Calculated properties

* tetragonal Mo2O5Sr2 (I4/mmm): r2SCAN meta-GGA net magnetic moment μ 0.00 μB/atom
* Ca2Ag2SiO5 (P-1): r2SCAN meta-GGA net magnetic moment μ 0.00 μB/atom